First-principles data

Q: What does one-shot HSE06 on r2SCAN+rVV10 orbitals and geometries give for an isolated slab with 6 metal-atom layers built from bulk P42/nmc Hf0.5Zr0.5O2 in the (101) orientation (indices based on a 3.6 × 3.6 × 5.2 Å cell, Hf/Zr alternating planes, bare surfaces, 1 Be at Hf sites with 1 V_O per 45 Å² cell, dopants in the central layers) (remark: not checked against measurements; the doped film is only metastable; includes a rearrangement of a face)?
A: The solution energy (taking up wurtzite BeO and giving off monoclinic HfO2) is 2.241 eV per Be.